Q: What does r2SCANh give for Cs4 Cu1 K1 O2 Se1 (space group P4/mmm)?
A: The computed energy gap is 1.81 eV.

Task: estimate the HSE result for Rb2KTlBr4 (space group P2/m) (on the lattice of Rb2KTlI4).
Answer: computed minimum direct band gap 4.686 eV